Calculated properties

r2SCAN+U run on UCs3I2Cl6 (space group C2/m, #12) finished: net magnetic moment μ = 0.08 μ_B/atom